Task: estimate the DFT (r2SCAN) result for Ti4ON in I41md.
Answer: magnetic moment per atom 0.00 μB/atom

Q: What does PBE0 give for Cs2AcF5 in Cmcm?
A: The calculated smallest direct gap is 8.28 eV, the calculated band gap including spin-orbit coupling is 8.10 eV, the calculated density is 5.43 g/cm³ and the energy above the lowest-energy combination of other phases is 56 meV per atom.

Task: estimate the an optimally tuned hybrid (PBE-based) result for MgZnAl4O8 in R-3m.
Answer: optimally tuned αSR 37.1 % and spread Ω of the Wannier function used in the optimal tuning 0.83 Å²

Task: estimate the r²SCAN+rVV10 result for NaZnAs in P4/nmm (elements: metals).
Answer: energy cost of the most favourable interchange of two atoms of different species 2.00 eV

Task: estimate the DFT (r2SCAN) result for Mn3TiN4 in I-42m.
Answer: volume 11.4 Å³ per atom

Q: What does r²SCAN+rVV10 give for barium hexathiohypodiphosphate in P-1 (NM calculation)?
A: The ΔHf is -1.39 eV atom⁻¹.

Task: estimate the r²SCAN+rVV10 result for the CrB2O6(001) surface in P21.
Answer: IE (semilocal DFT) 9.21 eV and semilocal EA 6.73 eV

Q: What does DFT (r2SCAN) give for TlRh2O4 in Fd-3m?
A: The calculated density is 8.58 g/cm³, the energy above the lowest-energy combination of other phases is 45 meV per atom, the cohesive energy per atom is 4.33 eV atom⁻¹ and the DOS at the Fermi level is 0.28 per eV per atom.

Task: estimate the DFT (r2SCAN) result for Cs2CuAlCl6 in P-1.
Answer: self-trapping energy for holes 1.19 eV and hole polaron level depth (ε_pol − E_VBM) 2.16 eV

Q: What does DFT (r2SCAN) give for NaLa(CN2)2 in I422?
A: The calculated density is 3.93 g/cm³, the energy above the lowest-energy combination of other phases is 14 meV per atom and the cohesive energy per atom is 5.73 eV atom⁻¹.

Task: estimate the DFT (r2SCAN) result for Li6PuZr2N6 in P-31m.
Answer: shear modulus 92 GPa and E-modulus 224 GPa

Q: What does DFT (r2SCAN) give for TiCuBi in P4/nmm?
A: The calculated density is 9.20 g/cm³, the energy above the lowest-energy combination of other phases is 272 meV per atom, the cohesive energy per atom is 3.51 eV atom⁻¹ and the DOS at the Fermi level is 0.63 per eV per atom.

Task: estimate the r²SCAN0 result for Ba7Ca16HgBr48 in Cm.
Answer: calculated density 3.55 g/cm³ and energy above the lowest-energy combination of other phases 34 meV per atom

Task: estimate the DFT (r2SCAN) result for the (11-20) face of Ca4Al6O12(O2) in R3m.
Answer: surface energy 1.30 J/m²

Task: estimate the DFT (r2SCAN) result for CsCo20As6 in P-3m1.
Answer: volume 13.7 Å³ per atom

Q: What does DFT (r2SCAN) give for Rh2WO6 in I4/m?
A: The ΔHf is -1.44 eV atom⁻¹.

Task: estimate the the study of a molecule's splitting in DFT (r²SCAN, on a path from the gas that only a learned potential relaxed) result for the RuSbAs(102) surface in P212121 (remark: on (102)).
Answer: activation barrier Ea for dissociative adsorption of H2(g) calculated with the r2SCAN functional 0 eV

Q: What does DFT (PBEsol) give for LaMo6Se6S2 in R-3?
A: The incompressibility is 85 GPa.

Q: What does the filling of voids (a learned potential's choice of filling) give for Ni2TiSi2O8 in P21 (element: Li)?
A: The inserted Li per f.u. is 1.

When BaSi2 (Pnma) is measured, the band gap is 1.3 eV (orthorhombic, BaSi2 type, 300 K, indirect; one of two listed values).
Q: What does evGW0 give for orthorhombic BaSi2 in Pnma?
A: The calculated energy band gap is 1.51 eV.

Task: estimate the hybrid DFT (HSE06) result for Ag3TaO4 in I-43m.
Answer: calculated energy band gap 1.24 eV

Q: What does DFT (r2SCAN) give for the (11-1) surface of HfZrO4 in Pc?
A: The surface energy is 1.41 J/m².

Q: What does DFT (r2SCAN) give for the (110) surface of AcTcGe3 in Pm-3n?
A: The surface energy is 1.06 J/m².

Task: estimate the DFT (r2SCAN) result for CeTh6HfO16 in Cm (NM calculation).
Answer: volume 14.0 Å³ per atom

Task: estimate the hybrid DFT (HSE06) result for BeAl2SiO6 in Pnma.
Answer: calculated smallest direct gap 7.93 eV

Task: estimate the r²SCAN+U result for SrBi2O4 in C2/c.
Answer: shear modulus 17 GPa and E-modulus 42 GPa

Q: What does HSEsol give for Ca2HfO4 in Pbam?
A: The ΔHf is -3.43 eV atom⁻¹.

Q: What does hybrid DFT (HSE06) give for molybdenum dioxide in Pbcn?
A: The calculated energy band gap is 0.00 eV.

Q: What does DFT (r2SCAN) give for Mo3S4 in R-3?
A: The shear modulus is 28 GPa and the E-modulus is 75 GPa.

Task: estimate the DFT (r2SCAN) result for Bi16O23 in P1 (NM calculation).
Answer: calculated density 9.25 g/cm³ and cohesive energy per atom 3.84 eV atom⁻¹

Task: estimate the hybrid DFT (HSE06) result for Ga(OH)2Cl in P1.
Answer: calculated energy band gap 4.78 eV

Q: What does r²SCAN+rVV10 give for Hg2(S2)(SO4) in P21/m?
A: The calculated density is 6.49 g/cm³, the energy above the lowest-energy combination of other phases is -17 meV per atom and the cohesive energy per atom is 3.32 eV atom⁻¹.